A neutral Ti vacancy (site 1 of 3) in TiWCN in P3 (36-atom cell, from the pure elements) was studied in MACE-MPA-0 (machine-learned potential), where its energy of formation equals 4.21 eV.

A Mn$_{Cu}$ center (site 1 of 2) in kesterite-type ZnCu$_2$GeS$_4$ (substitution level 1/8) was studied in r2SCAN (remark: doubtful: the moment doesn't fit the electron count, so bands are partly filled on this k-mesh), where its cell spin magnetic moment equals 4.371 μB and its highest spin magnetic moment among all atomic sites equals 4.176 μB.

Within HSE06, ordered Ga$_{0.75}$Al$_{0.25}$As$_{0.75}$Sb$_{0.25}$ (11-20) in R3m, #160 (film thickness 6.1 Å) is found to have a theoretical electronic band gap of 0.74 eV.

The (11-20) surface of InGaAsSb in P3m1 (6.5 Å film) was studied in PBEsol, where its CBM depth below vacuum equals 4.41 eV.

A neutral La-on-Ga antisite (5-fold site) in LaRhGa3 in I4mm (25-atom cell, from the pure elements) was studied in r2SCAN, where its energy of formation equals 1.20 eV.

Within HSE06, a B$_{i}^{0}$ center in Sr$_2$Mg$_3$GaSn$_4$ intermetallic in P-4m2, #115 (30 atoms per supercell, pure elements as reference) (remark: doubtful: it includes the strain energy of another functional's geometry) is found to have an energy of formation of 2.35 eV.

Within LDA, ZrSnSiGeO8 in I-4m2 is found to have an average volume per atom of 11.0 Å³ per atom.

A (100)-oriented surface of Ti$_2$TaAl$_9$ intermetallic in C2/m, #12 (film thickness 20.5 Å) was studied in optB88-vdW, where its DOS within ~0.2 eV of E$_F$ equals 0.479 states/eV per atom.

Ge substituting for Pd in PdAl in P213 (1 in 16) was studied in SevenNet-l3i5 (machine-learned potential), where its ΔE$_{sub}$ equals 2.11 eV.

Within HSE06, a Tl$_{In}$ center (10-fold site) in Sr$_3$In$_{11}$ intermetallic in C2/m, #12 (substitution level 1/22) is found to have a ΔE$_{sub}$ of 0.14 eV.

An In$_{Al}^{0}$ center (site 2 of 5) in ordered In$_{0.125}$Al$_{0.875}$P$_{0.125}$As$_{0.875}$ in Cm, #8 (32 atoms per supercell) was studied in PBEsol, where its theoretical largest spacing between adjacent energy levels near the Fermi level equals 1.125 eV and its theoretical gap between the highest occupied and lowest unoccupied levels equals 1.125 eV.

A V$_{Al}^{0}$ center in MgInAl intermetallic in I4mm, #107 (27 atoms per supercell) was studied in HSE06, where its DOS within ~0.4 eV of E$_F$ equals 0.364 states/eV per atom.

A V$_{Mo}^{0}$ center (site 1 of 3) in Mo$_3$TiC$_2$N$_2$ in P3m1, #156 (32 atoms per supercell, pure elements as reference) was studied in PBEsol, where its energy of formation equals 5.77 eV.

A V$_{Mo}^{0}$ center in hafnium molybdenum oxide HfMoO$_4$ in Cmmm, #65 (24 atoms per supercell) was studied in r2SCAN+D3(BJ)-ATM (remark: doubtful: the average over energy may be far from the value at the Fermi level itself, and can even change the other way), where its DOS within ~0.4 eV of E$_F$ equals 0.138 states/eV per atom and its degree of spin polarisation around E$_F$ equals 66.98 %.

Within HSE06, a neutral C vacancy (5-fold site) in CsNaC2 in Pbcm (32-atom cell) (remark: doubtful: differences from other cells or methods may come from unequal k-meshes, smearings or other settings) is found to have a highest spin magnetic moment among all atomic sites of 1.423 μB.

B2 NiAl in Pm-3m was studied in LDA, where its DOS within ~0.4 eV of E$_F$ equals 0.438 states/eV per atom.